Cs2CaZn2Se2S2 (C2/m) was studied in PBE0, where its Debye characteristic temperature from elastic data equals 213.9 K.

Ti2AlSn (P4/mmm) was studied in DFT (LDA), where its DOS near E_F (about ±0.4 eV) equals 0.798 states/eV per atom.

Within r²SCAN-L, a neutral Pt vacancy (8-fold site) in LaPt4Ni (P-31m) (36-atom cell, from the pure elements) (remark: doubtful: it includes the strain energy of another functional's geometry) is found to have a formation enthalpy of 1.9 eV.

N substituting for O (site 2 of 3) in Sr2Sb2O7 (Imma) (1 in 28) was studied in r²SCAN+rVV10, where its total spin moment per cell equals 1 μB and its highest spin magnetic moment among all atomic sites equals 0.717 μB.

Within hybrid DFT (HSE06), Ta2NbSe3 (R32) is found to have a DOS near E_F (about ±0.4 eV) of 0.521 states/eV per atom.

Within r²SCAN+rVV10, a (101) slab of K2MnCl4Br2 (I4/mmm) (11.3 Å slab) is found to have a highest spin magnetic moment among all atomic sites of 3.066 μB.

the cadmium aluminum indium oxide Cd2Al3InO8 (R-3m) was studied in DFT (r2SCAN), where its B_0 equals 176 GPa.

A neutral Si-on-Au antisite in BaAuIn2Si (I4mm) (25-atom cell) was studied in SOGGA, where its DOS near E_F (about ±0.4 eV) equals 0.352 states/eV per atom.

Within PET-OMat-S (machine-learned potential), the Sr-Mg-Ga compound SrMgGa (Pnma) is found to have a modulus of rigidity (Hill average) of 15.85 GPa, a Hill-averaged Young's modulus of 40.53 GPa, a highest Γ-point phonon frequency of the simulation cell of 198.2 cm⁻¹, a Poisson's ratio (Voigt–Reuss–Hill average) of 0.279, a polycrystalline P-wave velocity of 3.788 km/s and a polycrystalline shear wave velocity of 2.098 km/s.

Within revTPSS, the Ti-Al-Ir-Co compound Ti3AlIr4Co16 (P-43m) (remark: doubtful: it includes the strain energy of another functional's geometry) is found to have a TiIrCo4–AlIrCo4 mixing energy (F-43m endmembers as reference) of 1.678 meV per atom.

The (111) surface of Cu2P (Fm-3m) (9.4 Å film) was studied in hybrid DFT (HSE06), where its E_vac − E_F equals 4.7 eV.

A 2D form of AuPS2 (Pm) (1L) was studied in HSE06+D3 (remark: doubtful), where its E_vac − E_VBM equals 5.3 eV.

Within DFT (LDA), the (110) surface of Fe3PtNi2 (P4/mmm) (3.6 Å film) is found to have a DOS near E_F (about ±0.2 eV) of 1.159 states/eV per atom and a highest spin magnetic moment among all atomic sites of 3.108 μB.

A (111) slab of L12 VPd3 (8.9 Å slab) was studied in PBEsol+DMFT, where its largest lasting magnetic moment of any d shell in the paramagnetic regime equals 2.543 μB and its maximum equal-time d-shell moment equals 2.897 μB.

Within DFT (PBEsol), an O-on-P substitution (9-fold site) in calcium ruthenium phosphide CaRu6P4 (P-6m2) (1/12 substitution) is found to have a substitutional energy of 4.2 eV.

A Fe-on-Co substitution in zirconium cobalt boride Zr2Co6B (Fm-3m) (1/24 substitution) was studied in DFT (r2SCAN), where its substitutional energy equals 0.5 eV.

Al3InB4Sb6As2 (Cm) was studied in r²SCAN+rVV10, where its DOS near E_F (about ±0.4 eV) equals 0.076 states/eV per atom and its In2B2Sb3As–Al2B2Sb3As mixing energy (P3m1 endmembers as reference) equals 3.739 meV per atom.

KBiSSe (Cm) was studied in hybrid DFT (HSE06), where its calculated band-gap energy equals 2.0 eV.

The (100) surface of SrPd2Au4 (I4/mmm) (3.5 Å film) was studied in HISS (remark: doubtful), where its E_vac − E_F equals 5.3 eV.

A Cd-on-In substitution in scandium indium nitride Sc2InN3 (Pmmm) (1/4 substitution) was studied in r²SCAN+rVV10, where its calculated maximum bandgap in the neighbourhood of the Fermi energy equals 0.918 eV and its calculated energy of the lowest unoccupied state relative to the highest occupied state equals 0.000 eV.

Within N12-SX, a (11-20) slab of ordered Cs0.8K0.2H (R-3m) (8.6 Å slab) is found to have a calculated band-gap energy of 2.6 eV.

Within DFT (PBEsol), a (101) slab of praseodymium bismuth oxide Pr2BiO2 (I4/mmm) (11.3 Å slab) (remark: doubtful) is found to have a magnetic moment per atom of 0.8 Bohr magnetons per atom.

Within WC, a (010) slab of GaAl4P4As (Cm) (7.8 Å slab) (remark: doubtful: it includes the strain energy of another functional's geometry) is found to have a γ_surf of 1.0 J/m².

Within hybrid DFT (HSE06), a (010) slab of ZnSnAsSb (Cc) (4.3 Å slab) is found to have a calculated band-gap energy of 1.2 eV.

Within DFT (PBEsol), a thin film exposing the (001) face of zinc tungsten oxide (~8 Å slab cut parallel to the {101} planes of the tetragonal parent structure) is found to have a calculated direct gap E_g,dir of 2.222 eV.

Within DFT (r2SCAN), a (10-11) slab of D019 WIr3 (6.4 Å slab) is found to have an E_vac − E_F of 4.9 eV.

Within MACE-MPA-0 (machine-learned potential), the Co-Pt-Ni compound CoPt4Ni4 (I4/mmm) is found to have an elastic stiffness c44 of 104.0 GPa, a Poisson's ratio (Voigt–Reuss–Hill average) of 0.342, a polycrystalline P-wave velocity of 4.628 km/s, a polycrystalline shear wave velocity of 2.269 km/s and a Debye characteristic temperature from elastic data of 320.2 K.

A Lu-on-Y substitution in ThSi2-type yttrium disilicide (I4_1/amd) (1/10 substitution) was studied in DFT (r2SCAN), where its DOS near E_F (about ±0.4 eV) equals 0.398 states/eV per atom.

The (100) surface of MgFe4Sn6 (I-42m) (9.8 Å film) was studied in hybrid DFT (HSE06) (remark: doubtful: it includes the strain energy of another functional's geometry), where its γ_surf equals 0.7 J/m².

Within optB88-vdW, D019 Ti3In is found to have a DOS near E_F (about ±0.4 eV) of 1.308 states/eV per atom.

Within DFT (r2SCAN), Li3AgBi4Zr2O8Se4 (C222) is found to have a D_calc of 7.575 g/cm^3, an average nearest-neighbor distance of 2.373 Å, a unit cell dimension a of 5.392 Å, a unit cell dimension b of 23.99 Å, a c of 5.392 Å and a mean bond length at the Li site for 8-fold coordination of 2.621 Å.

the U-Pt-Ga compound UPtGa (P-62m) was studied in SOGGA, where its magnetic moment per atom equals 0.7 Bohr magnetons per atom. In the lab, UPtGa (P-62m) shows a saturation moment per atom of 0.4 μB (Fe2P type, polycrystal, 4.2 K, spontaneous moment).